Calculated properties

Within PET-OMat-S (machine-learned potential), an Al4CuCo2Ru(100) slab (space group I4/mmm) (5.9 Å thick film) is found to have a surface energy per unit area of 1.9 J/m2. Silicon on the germanium site (Si(Ge)) (5-fold site) in RuLaGe3 (space group I4mm) (substitution level 1/15) was studied in DFT-PBEsol, where its substitution energy E_sub equals -0.1 eV. Yttrium on the cadmium site (Y(Cd)) in rhombohedral cadmium metastannate (substitution level 1/8) was studied in TASK, where its computed largest gap near EF equals 2.769 eV and its computed HOMO-LUMO gap equals 0.000 eV. When undoped CdSnO3 (ilmenite, R-3) is measured, the band gap is 3.07 eV. Within DFT-r2SCAN, a ZnCuNiRh(110) slab (space group F-43m) (4.1 Å thick film) is found to have an average nearest-neighbor distance of 2.480 angstrom, a slab thickness between the outermost nuclei of 2.561 angstrom and a separation of the closest pair of atoms of 2.476 angstrom. A neutral zinc-on-indium antisite (Zn(In)) (site 1 of 3) in ordered Mg0.5Zn1.5LaIn2 (space group P-4m2) (30 atoms per supercell, pure elements as reference) was studied in DFT-r2SCAN, where its formation energy E_f equals 0.3 eV. A neutral selenium-on-tellurium antisite (Se(Te)) in ordered MoSe1.5Te0.5 (space group Pm) (24 atoms per supercell, pure elements as reference) was studied in HSE06+D3(BJ) (remark: doubtful: it includes the strain energy of another functional's geometry), where its formation energy E_f equals -0.1 eV. Within DFT-PBEsol, AlMn5 (space group Cmmm) is found to have a DOS within ~0.4 eV of EF of 1.167 states/eV per atom, a spin polarisation in the vicinity of the Fermi level of 41.24 % and a maximum site-projected spin moment of 2.507 μ_B. Within PET-OMAD-S (machine-learned potential), Hf4MoGe3 (space group I4/mcm) is found to have an atomic volume of 17 Å3/atom. Within HLE16, AlLiSiGeO6 (space group P2) is found to have a mean high-frequency relative permittivity of 2.172 and a directionally averaged long-wavelength refractive index of 1.474. Within DFT-r2SCAN, a Na3BrI2(100) slab (space group Immm) (11.0 Å thick film) is found to have a surface energy per unit area of 0.3 J/m2. an YSr2SbO6(010) slab (space group P21/c) (8.8 Å thick film) was studied in MACE-MPA-0 (machine-learned potential), where its surface energy per unit area equals 1.2 J/m2. Within DFT (LDA), Si substituting for Sb in LaNiSb (space group P63/mmc) (1 in 8) is found to have a DOS within ~0.4 eV of EF of 0.646 states/eV per atom. ordered K0.5Na0.5RuO3 (space group C2/c) was studied in DFT-PBEsol (remark: not the ground state), where its maximum site-projected spin moment equals 0.452 μ_B. InFeCo2 (space group Immm) was studied in DFT-r2SCAN, where its DOS within ~0.4 eV of EF equals 0.656 states/eV per atom, its spin polarisation in the vicinity of the Fermi level equals -48.29 %, its GH equals 74.68 GPa, its Young's modulus E in the Hill approximation equals 194.5 GPa, its maximum site-projected spin moment equals 3.063 μ_B and its ν (Hill average) equals 0.302. A neutral vacant oxygen site (Va(O)) in hafnium germanate (HfGeO4) (space group I41/amd) (36 atoms per supercell, pure elements as reference) was studied in DFT-r2SCAN, where its formation energy E_f equals 4.0 eV. Within DFT-r2SCAN, a neutral vacant calcium site (Va(Ca)) in AuNiCa2N (space group P4/mmm) (supercell of 30 atoms) is found to have a DOS within ~0.4 eV of EF of 0.452 states/eV per atom.